1. rhombohedral copper(I) nitrate in R-3c: PBEsol transverse speed of sound in a polycrystal 2.119 km/s, elastic Debye temperature 333.6 K
2. orthorhombic Cd1 Pb1 Se2 Sn2 Te2 in Pmmm: mBEEF formation energy -0.32 eV/atom
3. tetragonal Ag2 In4 Zr1 in P4/mmm: r2SCAN+rVV10 volume 21.6 Å³/atom
4. rhombohedral N6 Ti4 V1 Zr1 in R3: PBEsol elastic constant C33 636.0 GPa, elastic constant C44 100.3 GPa, Poisson's ratio (Hill average) 0.275, longitudinal speed of sound in a polycrystal 9.094 km/s, transverse speed of sound in a polycrystal 5.063 km/s, elastic Debye temperature 790.6 K
5. rhombohedral ordered Sn0.2Ge0.8 in R3m: PET-OMat-S (machine-learned potential) bulk modulus 50 GPa
6. trigonal ordered Cd0.5Zn0.5Te in P3m1: PET-OMAD-S+D3(BJ) (machine-learned potential) formation energy -0.27 eV/atom
7. KTlH2Br4 in I422: PBEsol elastic Debye temperature 143.3 K
8. Cs2TeI6 in Fm-3m: PBEsol shear modulus (Hill average) 6.00 GPa, Young's modulus (Hill average) 15.37 GPa, elastic constant C11 17.31 GPa, elastic constant C12 8.95 GPa, elastic constant C44 7.64 GPa
9. hexagonal B4 V1 Y1 in P6/mmm: r2SCAN resistivity times mean free path, ρλ (along c) 33.33 10⁻¹⁶ Ω m²
10. zinc-blende InSb in F-43m, +2% uniaxial strain along [110]: LDA energy relative to the unstrained cell 2.316 meV/atom, uniaxial stress, positive in tension 1.140 GPa
11. tetragonal Au4 Nb1 V3 in I4/mmm: PBEsol (remark: doubtful) bulk modulus 176 GPa
12. Mg5ZnSe6 in Cm: r2SCAN density 3.559 g/cm³, mean distance to the nearest neighbour 2.532 Å, lattice constant a 20.52 Å, lattice constant b 4.177 Å, lattice constant c 7.245 Å, β of the conventional cell 96.78 °
13. Ta2Ge in I4/mmm: r2SCAN formation energy -0.18 eV/atom
14. tetragonal Li1 Rb1 Te1 in P4/nmm: PBEsol elastic constant C33 29.67 GPa, elastic constant C44 8.75 GPa, Poisson's ratio (Hill average) 0.258, longitudinal speed of sound in a polycrystal 2.995 km/s, transverse speed of sound in a polycrystal 1.710 km/s, elastic Debye temperature 179.4 K
15. tetragonal In1 O1 Sc1 Se2 in P4/nmm: HSE06 volume 20.7 Å³/atom
16. rhombohedral Ba1 Br6 K1 Rb1 Sr1 in R3: PBEsol static dielectric constant 6.1